Computed values

| Crystal | Symmetry | System | Theory | Remark | Result |
|---|---|---|---|---|---|
| rhombohedral ordered Cr3Sn0.5Si0.5 | R-3 | - | r2SCAN | doubtful | mean distance to the closest neighbouring atom 2.219 Å |
| tetragonal ZrScTi2Ni8In4 | I4/mmm | in the unit cell of ZrScTi2Ni8Al4 | r2SCAN | - | theoretical bandgap 0.00 eV |